DFT results

Within DFT (LDA), a 2D sheet of ordered W₀.₅Mo₀.₅S₂ (under an in-plane biaxial strain of +2%) is found to have an energy relative to the unstrained cell of 12.63 meV/atom and a mean in-plane stress, positive in tension of 3.413 N/m.